Calculated properties

## ordered MgBiS₂Br₀.₅Cl₀.₅ [Cm, monoclinic]
DFT (PBEsol) results
E_form: -1.0 eV/atom

## AsMg₄N₆P [Cm, monoclinic]
r2SCAN meta-GGA results
E_form: -0.9 eV/atom

## Cu₂MgPt [P4/mmm, tetragonal]
DFT-LDA results
average DOS within approximately ±0.4 eV of the Fermi level: 0.223 states/eV per atom

## ordered Zr₀.₅Hf₀.₅O₂ [I4₁/a, tetragonal]
PET-OMAD-S (machine-learned potential) results
atomic volume: 11 Å³/atom

## CaCrMnP₂ [I4̄m2, tetragonal], (100)-plane biaxial strain: +3%
HSE06 hybrid DFT results
magnetization M: 1.3 μB/atom

## LaRu2GeP [I4mm]
SCAN results
E_form: -1.0 eV/atom

## F₂HNa [P6₃/mmc, hexagonal]
HSE06 hybrid DFT results
computed minimum direct band gap: 9.235 eV

## Sr4O3 [P-43m]
LAK results
atomic volume: 27 Å³/atom

## BaSrNi4 [Immm]
PET-OMat-S (machine-learned potential) results
atomic volume: 21 Å³/atom

## ScTe [P6₃/mmc, hexagonal], (0001)-plane biaxial strain: +0.8%
DFT (PBEsol) results
remark: without LO-TO splitting
maximum zone-center phonon frequency (no LO-TO splitting): 230 1/cm

## Bi₂O₇Te₂ [C2/m, monoclinic]
TASK results
computed band gap: 3.7 eV

## Ag₂HgS₂Se₂Si [Fmm2, orthorhombic]
HSE06 hybrid DFT results
E_form: -0.4 eV/atom